Calculated properties

Calculations on one Xe atom in glassy SiO2 of low density (at one supercell's bottleneck, ringed by 10 Si and 10 O atoms and centred 2.04 Å from the nearest atom of the empty host, with a closest Xe–O contact of 2.93 Å) with PBE0-D3(BJ) on r2SCAN+rVV10 geometries (remark: not checked against measurements; the glass is a bond-switching model) yield a gas permeation barrier, taken as the maximum insertion energy along the easiest path through the glass with respect to the free gas of 1.56 eV and an energy barrier for diffusion along the easiest path through the glass (highest point minus lowest-energy site) of 1.93 eV.